DFT results

Crystal	Symmetry	Case	Theory	Remark	²⁷Al Fermi contact coupling A_iso [MHz]	Axial hyperfine coupling constant b of ²⁷Al with A∥ = a + 2b [MHz]
alpha-Al2O3	R-3c	C on O's site, charge -1, spin 1/2, about C2 symmetry, nucleus: Al with 1 C at 1.88 Å and 5 O at 1.88 to 2.06 Å, 1.88 Å from the atom with the most spin, mean of 2 alike	DD-PBE0 on HSE06 geometries	the isotropic part lacks core polarization	-12.6	3.68